{"compound": "NiO8P2SrZn", "space_group": "P-1", "system": "(0 1 -1) surface plane, 2 O termination above O, from the bulk band edges", "method": "r2SCAN+U", "ionization energy [eV]": 7.54}
{"compound": "Zn2Sn2Sb3P", "space_group": "C2", "system": "(001) surface, ending in half a plane of Sb over Zn, from the bulk band edges", "method": "r2SCAN+rVV10", "ionization energy [eV]": 4.55}
{"compound": "BaFe2O12Se4", "space_group": "P2/c", "system": "(1 0 -2) surface plane, a half layer of Fe termination above Se, from the bulk band edges", "method": "DFT-HSE06", "ionization energy [eV]": 7.03}
{"compound": "CdSe2Zn", "space_group": "Pmn2_1", "system": "(0 1 0) surface plane, Zn termination above Se, from the bulk band edges", "method": "r2SCAN+rVV10", "ionization energy [eV]": 5.95}
{"compound": "Ga3AlP4", "space_group": "I-42m", "system": "(102) surface, ending in Ga3AlP4 over Ga3AlP4, from the bulk band edges", "method": "DFT-r2SCAN", "ionization energy [eV]": 5.64}
{"compound": "GeS3Si", "space_group": "P2_1/c", "system": "(1 0 0) surface plane, S termination above Si, from the bulk band edges", "method": "DFT-HSE06", "ionization energy [eV]": 6.36}
{"compound": "As2Ba2Zn", "space_group": "Ibam", "system": "(0 1 0) surface plane, Ba termination above As, from the bulk band edges", "method": "DFT-HSE06", "ionization energy [eV]": 2.92}
{"compound": "CaAl2O4", "space_group": "P21/m", "system": "(001) surface, ending in Ca over 2 O, from the bulk band edges", "method": "DFT-r2SCAN", "ionization energy [eV]": 3.08}